With HSE06 ΔSCF on r2SCAN geometries, we obtain for the (V_O–Sc_Hf) defect complex in monoclinic hafnium oxide (space group P21/c, #14) (charge +1, on the O site with 3 Hf at 2.04 to 2.14 Å, atom: Hf with 6 O at 2.02 to 2.15 Å, 2.3 Å from the defect) (remark: such values missed their lab check, which had only other elements; the frozen core may make Hf's shifts 10 to 20% too large) an EB(Hf 4f) − EB(Hf 4f, perfect crystal) of 0.43 eV. With PBEsol ΔSCF on HSE06 geometries, we obtain for a Hf atom (bonded to 6 O at 2.02 to 2.81 Å; 3.1 Å from the defect's centre; 1.1 Å into the monoclinic HfO2 from the interface) at an O vacancy (charge -2; 3.4 Å into the monoclinic HfO2 from the interface) in a stack of m-HfO2(001) on a-SiO2 (remark: atoms' shifts narrowly missed their lab check; one small model of the interface; the frozen core made Hf's shifts 21% too large in test molecules) a Hf 4f core-level shift relative to the same atom in the defect-free structure of -1.15 eV, a Hf 4f initial-state shift referenced to the same atom without the defect of -0.39 eV and a Hf 4f chemical shift due to final-state effects, relative to the same atom in the defect-free system of -0.76 eV. With PBEsol ΔSCF on HSE06 geometries, we obtain for a Hf atom (bonded to 8 O at 2.00 to 2.60 Å; 3.4 Å from the defect's centre; 3.0 Å into the amorphous HfO2 from the interface) at an O vacancy with added N (charge +5; 0.3 Å into the amorphous HfO2 from the interface) in a stack of bilayer of a-HfO2 on top of a-InGa3Zn2O8 (remark: atoms' shifts narrowly missed their lab check; one small model of the interface; includes a wider rearrangement of the stack; atoms move off their sites; the frozen core made Hf's shifts 21% too large in test molecules) a Hf 4f core-level shift with respect to the mean binding energy in the interior of a-HfO2 without the defect of 0.64 eV, a Hf 4f binding energy shift due to initial-state effects, relative to the line averaged over the interior of the amorphous HfO2 before the defect is introduced of 0.71 eV and a ΔBE(Hf 4f), final-state component, w.r.t. avg. BE inside defect-free a-HfO2 of -0.07 eV. Calculations on a Hf atom (bonded to 5 O at 1.89 to 2.17 Å; 2.9 Å from the defect's centre; 2.8 Å into the amorphous Hf0.5Zr0.5O2 from the SiO2/Hf0.5Zr0.5O2 interface nearest the channel's lower face) at interstitial H (charge +1; 4.9 Å into the amorphous Hf0.5Zr0.5O2 from the SiO2/Hf0.5Zr0.5O2 interface nearest the channel's upper face) in a stack of Hf0.5Zr0.5O2/SiO2 on Si(001) with r2SCAN ΔSCF on HSE06 geometries (remark: atoms' shifts narrowly missed their lab check; one small model of the interface; without the defect, a final state kept from drawing electrons into an empty level; a final state kept from drawing electrons into an empty level; the frozen core made Hf's shifts 21% too large in test molecules) yield a Hf 4f core-level shift relative to the same atom in the defect-free structure of 0.13 eV. Calculations on a Hf atom (bonded to 5 O at 1.96 to 2.32 Å and 1 N at 2.31 Å; bonded to the added N; 0.5 Å into the amorphous HfO2 from the interface) at an O vacancy with added N (charge +2; spin moment 1 μB; 0.6 Å into the amorphous HfO2 from the interface) in a stack of bilayer of a-HfO2 on top of a-InGaZn4O7 with HSE06 ΔSCF (remark: atoms' shifts narrowly missed their lab check; one small model of the interface; the mean of any spin-split line; includes a wider rearrangement of the stack; the frozen core made Hf's shifts 21% too large in test molecules) yield a Hf 4f core-level shift with respect to the mean binding energy in the interior of a-HfO2 without the defect of -0.05 eV. Calculations on the (Hf_Al–Ge_Al) defect complex in 2H-aluminum nitride (charge 0, atom: Hf with 4 N at 2.00 to 2.11 Å, part of the defect) with r2SCAN ΔSCF (remark: such values missed their lab check, which had only other elements; the frozen core may make Hf's shifts 10 to 20% too large) yield a Hf 4f XPS chemical shift vs. Hf on the Al site (q = +1) of -0.98 eV, an initial-state contribution to the Hf 4f core-level shift relative to substitutional Hf on the Al site in charge state +1 of -0.83 eV and a final-state component of the Hf 4f CLS (vs. Hf_Al with q = +1) of -0.15 eV. Calculations on a Hf atom (bonded to 4 O at 1.94 to 2.01 Å and 1 Se at 3.15 Å; 4.6 Å from the defect's centre; 1.4 Å into the amorphous HfO2 from the interface) at an O vacancy with added H (charge +3; 0.9 Å into the amorphous HfO2 from the interface) in a stack of amorphous HfO2/monolayer WSe2 stack with PBEsol ΔSCF on HSE06+D3(BJ) geometries (remark: atoms' shifts narrowly missed their lab check; one small model of the interface; includes a wider rearrangement of the stack; an unsure alignment; atoms move off their sites; the passivant doesn't stay bonded at the defect; the frozen core made Hf's shifts 21% too large in test molecules) yield a Hf 4f core-level shift with respect to the mean binding energy in the interior of a-HfO2 without the defect of 0.31 eV, a Hf 4f binding energy shift due to initial-state effects, relative to the line averaged over the interior of the amorphous HfO2 before the defect is introduced of 0.53 eV and a ΔBE(Hf 4f), final-state component, w.r.t. avg. BE inside defect-free a-HfO2 of -0.22 eV.